rev-vdW-DF2 run on SiClCH2CHCH2 adsorbed on NiSi(111) exposing both Ni and Si atoms (remark: the surface itself rearranges) finished: nearest surface Si distance from adsorbate C = 1.92 Å, nearest surface Ni distance from adsorbate Si = 2.38 Å, minimum Si-Si bond length between adsorbate and surface = 2.40 Å, maximum C-C bond length within the adsorbate = 1.54 Å, adsorbate C–Si bond length = 1.91 Å, adsorbate Si–Cl bond length = 2.13 Å